crystal; functional; remark; result
Y5Si3(0001) on TiRu(111); r²SCAN+rVV10; -; "work of separation 3.93 J m⁻²; shortest distance across the interface 2.40 Å; ΔΦ (Y5Si3 relative to TiRu) -0.43 eV"
ScGa on ZnSe(001); r²SCAN with HSE06 band edges; this method failed its lab check; "n-SBH 0.96 eV; p-SBH 1.33 eV"